Computed values

Formula & Space group & Case & Theory & Result \\
\hline
barium titanium tantalum oxide (Ba$_2$TiTaO$_6$) & P4/mmm, tetragonal & - & vdW-DF-cx & density of states within about 0.2 eV of the Fermi energy 0.221 states/eV per atom \\
stannite-type Cu₂HgSnTe₄ & - & +2.25% shear deformation between [110] and [001] & DFT (r2SCAN) & theoretical E$_{gap}$ 0.0 eV \\